DFT results

PBEsol+D3(BJ) gives the indium gallium aluminum oxide In2GaAlO6 (space group P-6m2) (-0.8% uniaxial strain along [0001]) a calculated smallest direct gap of 1.805 eV.

PET-OMAD-S (machine-learned potential) predicts that zirconium nitride (space group P63/mmc) (started as P63/mmc) has an energy of formation of -1.94 eV per atom. As measured, ZrN (rock-salt, Fm-3m) has a formation enthalpy of -88 kcal/mol (298 K).

DFT (LDA) gives GeSi2N4 (space group P21/m) (+0.8% biaxial strain in the (001) plane) a calculated band gap of 3.38 eV.

PET-OMat-S (machine-learned potential) predicts that ordered Hf0.5Ti0.5Si (space group P21/m) (+1.2% biaxial strain in the (001) plane) has a volume of 16.3 Å³ per atom.

DFT-PBE gives alpha′-Ag3In (space group Pm-3m) (+0.8% biaxial strain in the (111) plane) a mean Fermi velocity of 11.76 10⁵ m/s and a mean in-plane stress, positive in tension of 0.464 GPa.

rSCAN gives the potassium niobium sulfide KNbS3 (space group R3m) a hole mass (harmonic mean over directions) of 0.655 m_e.

DFT-PBE gives Ba3Ni4Sn8 (space group C2/m) a lattice constant a of 17.56 Å, a lattice constant b of 6.689 Å, a lattice constant c of 6.458 Å and a β of the conventional cell of 97.60 °.

DFT-PBE predicts that Y3Si6N11 (space group P4bm) (+1% uniaxial strain along [001]) has a mean transverse strain of -0.137 %.

PBE+D3(BJ) gives NbPtSe2Te2 (space group P2/m) (at 0.5 GPa) a density of states within about 0.2 eV of the Fermi level of 0.729 states/eV per atom.

SevenNet-l3i5 (machine-learned potential) gives the rubidium potassium mercury fluoride RbKHg2F6 (space group P4/mmm) an energy of formation of -2.01 eV per atom.

HSE06@PBE predicts that GeSi5N8 (space group Pm) (-3% biaxial strain in the (001) plane) has a calculated smallest direct gap of 5.846 eV.

HSEsol predicts that the copper gallium aluminum oxide Cu2GaAlO4 (space group Pnnm) (-3% biaxial strain in the (001) plane) has a calculated smallest direct gap of 3.333 eV.